Simulation summary

At the r²SCAN level, Y$_{2}$SiO$_{4}$(CO$_{3}$) in P$\bar{1}$ (600 K) shows a lattice thermal conductivity κ$_{L}$ in the a direction of 2.8 W/(m·K), a b-axis lattice thermal conductivity of 2.5 W/(m·K) and a lattice thermal conductivity along the c axis of 2.2 W/(m·K).
At the r²SCAN level, SrAlGeF in P4/nmm (300 K) (remark: metallic, and in good metals electrons carry most of the heat; the lattice part leaves out scattering by electrons, so may be too high) shows a lattice thermal conductivity κ$_{L}$ in the a direction of 8.1 W/(m·K), a b-axis lattice thermal conductivity of 8.1 W/(m·K) and a lattice thermal conductivity along the c axis of 3.4 W/(m·K).
According to r²SCAN+U, CaFe$_{2}$(P$_{2}$O$_{7}$)$_{2}$ in P$\bar{1}$ (300 K) has a lattice thermal conductivity of 2.6 W/(m·K), a phonon thermal conductivity of the isotopically pure crystal of 2.6 W/(m·K), a lattice thermal conductivity at a grain size of 100 nm of 2.2 W/(m·K), a lattice component of thermal diffusivity of 1.2 mm²/s, a C$_{V}$/V of 2.24 MJ/(m³ K) and a specific-heat-weighted anharmonic phonon linewidth in percent of frequency of 3.0.
At the r²SCAN level, BaCr$_{2}$S$_{4}$ in Pmmn (600 K) shows a lattice thermal conductivity of 3.0 W/(m·K), a phonon thermal conductivity of the isotopically pure crystal of 3.1 W/(m·K), a lattice thermal conductivity at a grain size of 100 nm of 2.5 W/(m·K), a lattice component of thermal diffusivity of 1.7 mm²/s, a C$_{V}$/V of 1.77 MJ/(m³ K) and a specific-heat-weighted anharmonic phonon linewidth in percent of frequency of 1.9.
According to r²SCAN+U, MnTaMoO$_{6}$ in P4$_{2}$nm (300 K) has a lattice thermal conductivity κ$_{L}$ in the a direction of 5.0 W/(m·K), a b-axis lattice thermal conductivity of 5.0 W/(m·K) and a lattice thermal conductivity along the c axis of 3.8 W/(m·K).
At the r²SCAN level, BaZnOSe in P3m1 (300 K) shows a lattice thermal conductivity of 3.3 W/(m·K), a phonon thermal conductivity of the isotopically pure crystal of 3.3 W/(m·K), a lattice thermal conductivity at a grain size of 100 nm of 2.5 W/(m·K), a lattice component of thermal diffusivity of 2.0 mm²/s, a C$_{V}$/V of 1.66 MJ/(m³ K) and a specific-heat-weighted anharmonic phonon linewidth in percent of frequency of 2.9.
At the r²SCAN level, weberite-type Y$_{3}$TaO$_{7}$ in C222$_{1}$ (300 K) shows a lattice thermal conductivity of 2.6 W/(m·K), a phonon thermal conductivity of the isotopically pure crystal of 2.6 W/(m·K), a lattice thermal conductivity at a grain size of 100 nm of 2.0 W/(m·K), a lattice component of thermal diffusivity of 1.0 mm²/s, a C$_{V}$/V of 2.46 MJ/(m³ K) and a specific-heat-weighted anharmonic phonon linewidth in percent of frequency of 4.2.
According to r²SCAN+rVV10, BaLaCuS$_{3}$ in Pnma (600 K) has a lattice thermal conductivity κ$_{L}$ in the a direction of 0.87 W/(m·K), a b-axis lattice thermal conductivity of 1.3 W/(m·K) and a lattice thermal conductivity along the c axis of 0.72 W/(m·K).